Calculated properties

We ran HSE on Al2ZnNiCa (space group I4mm) and found that its elastic constant C33 is 94.51 GPa, its elastic constant C44 is 34.33 GPa, its Poisson's ratio (Hill average) is 0.346, its longitudinal speed of sound in a polycrystal is 5.080 km/s, its transverse speed of sound in a polycrystal is 2.462 km/s and its elastic Debye temperature is 312.7 K.
When AgPdN2 (space group P63/mmc) is calculated with GGA-PBEsol, the elastic constant C33 is 418.7 GPa, the elastic constant C44 is 29.08 GPa, the Poisson's ratio (Hill average) is 0.386, the longitudinal speed of sound in a polycrystal is 5.375 km/s, the transverse speed of sound in a polycrystal is 2.317 km/s and the elastic Debye temperature is 337.5 K.
When YLi2RbCl6 (space group R-3) is calculated with GGA-PBEsol, the elastic constant C33 is 24.14 GPa, the elastic constant C44 is 5.42 GPa, the Poisson's ratio (Hill average) is 0.281, the longitudinal speed of sound in a polycrystal is 3.362 km/s, the transverse speed of sound in a polycrystal is 1.854 km/s and the elastic Debye temperature is 201.6 K.
When Ti3Zn2Ga (space group P4/mmm) is calculated with GGA-PBEsol, the elastic constant C33 is 164.6 GPa, the elastic constant C44 is 110.8 GPa and the Poisson's ratio (Hill average) is 0.321.
We ran GGA-PBEsol on SrMgZn2Si2 (space group P-3m1) and found that its elastic constant C33 is 57.11 GPa, its elastic constant C44 is 35.49 GPa, its Drude plasma energy (mean over directions) is 3.147 eV, its Drude plasma energy (in the basal plane) is 3.365 eV, its Drude plasma energy (along c) is 2.658 eV and its resistivity times mean free path, ρλ (mean over directions) is 30.33 10⁻¹⁶ Ω m².
When Sn3Ag2Sr (space group P6/mmm) is calculated with HSE, the elastic constant C33 is 112.9 GPa, the elastic constant C44 is 6.66 GPa, the Poisson's ratio (Hill average) is 0.351, the longitudinal speed of sound in a polycrystal is 3.313 km/s, the transverse speed of sound in a polycrystal is 1.587 km/s and the elastic Debye temperature is 178.5 K.
When PtSO4 (platinum(II) sulfate) (space group I-4) is calculated with GGA-PBEsol, the elastic constant C33 is 65.52 GPa, the elastic constant C44 is 24.06 GPa, the Poisson's ratio (Hill average) is 0.214, the longitudinal speed of sound in a polycrystal is 4.351 km/s, the transverse speed of sound in a polycrystal is 2.623 km/s and the elastic Debye temperature is 375.5 K.
When Al4CuIr (space group P4/mcc) is calculated with GGA-PBEsol, the elastic constant C33 is 168.3 GPa, the elastic constant C44 is 38.88 GPa and the Poisson's ratio (Hill average) is 0.419.
We ran GGA-PBEsol on LiCa2SrBa (space group P4/mmm) and found that its elastic constant C33 is 25.75 GPa, its elastic constant C44 is 5.14 GPa, its Drude plasma energy (mean over directions) is 2.036 eV, its Drude plasma energy (in the basal plane) is 1.966 eV, its Drude plasma energy (along c) is 2.170 eV and its resistivity times mean free path, ρλ (mean over directions) is 27.50 10⁻¹⁶ Ω m².
When Sc2O2Te (space group P-3m1) is calculated with GGA-PBEsol, the elastic constant C33 is 207.2 GPa, the elastic constant C44 is 73.62 GPa, the Poisson's ratio (Hill average) is 0.279, the longitudinal speed of sound in a polycrystal is 6.178 km/s, the transverse speed of sound in a polycrystal is 3.419 km/s and the elastic Debye temperature is 454.6 K.
When Ta2TiSi2C5 (space group P3m1) is calculated with HSEsol, the elastic constant C33 is 418.5 GPa, the elastic constant C44 is 61.35 GPa, the Poisson's ratio (Hill average) is 0.310, the longitudinal speed of sound in a polycrystal is 6.940 km/s, the transverse speed of sound in a polycrystal is 3.642 km/s and the elastic Debye temperature is 528.2 K.
When ScInO3 (space group P63/mmc) (cell parameters taken from InGaO3) is calculated with LDA, the elastic constant C33 is 377.3 GPa, the elastic constant C44 is 66.50 GPa, the Poisson's ratio (Hill average) is 0.387, the longitudinal speed of sound in a polycrystal is 7.587 km/s, the transverse speed of sound in a polycrystal is 3.255 km/s and the elastic Debye temperature is 489.6 K.
When Cu2ZnCl4 (space group I-42m) is calculated with GFN1-xTB (tight binding), the elastic constant C33 is 34.82 GPa, the elastic constant C44 is 9.71 GPa, the Poisson's ratio (Hill average) is 0.352, the longitudinal speed of sound in a polycrystal is 3.012 km/s, the transverse speed of sound in a polycrystal is 1.439 km/s and the elastic Debye temperature is 168.2 K.
We ran r²SCAN on InCdPS (space group R3m) and found that its elastic constant C33 is 113.7 GPa, its elastic constant C44 is 21.94 GPa, its Poisson's ratio (Hill average) is 0.323, its longitudinal speed of sound in a polycrystal is 4.598 km/s, its transverse speed of sound in a polycrystal is 2.349 km/s and its elastic Debye temperature is 265.8 K.
When Al2MoTi3C2 (space group P3m1) is calculated with HSE, the elastic constant C33 is 318.7 GPa, the elastic constant C44 is 137.6 GPa, the Poisson's ratio (Hill average) is 0.180, the longitudinal speed of sound in a polycrystal is 8.432 km/s, the transverse speed of sound in a polycrystal is 5.266 km/s and the elastic Debye temperature is 726.6 K.
We ran GGA-PBEsol on AlV4C2P (space group P-6m2) and found that its elastic constant C33 is 360.2 GPa, its elastic constant C44 is 185.8 GPa, its Poisson's ratio (Hill average) is 0.205, its longitudinal speed of sound in a polycrystal is 8.765 km/s, its transverse speed of sound in a polycrystal is 5.338 km/s and its elastic Debye temperature is 783.3 K.